DFT results

GaAs, point defect $\mathrm{Ta_{Ga}}$, defect charge +1, spin magnetic moment 1 μ$_{B}$ by r2SCAN (remark: the force constants are rough; sensitive to a small gap between the defect's levels) => on-site force constant of Ta along the softest direction 15.0 eV/Å², intermediate principal value of the onsite force-constant tensor Φ$_{ii}$ of the tantalum atom 16.5 eV/Å², largest eigenvalue of the on-site force-constant matrix of Ta 16.5 eV/Å²